DFT results

ZnNiO2 (Pmmm); LDA+U; maximum spin magnetic moment on a single atom: 1.698 Bohr magnetons
cubic InNiF3 (Pm-3m); v2-sregTM; maximum spin magnetic moment on a single atom: 1.681 Bohr magnetons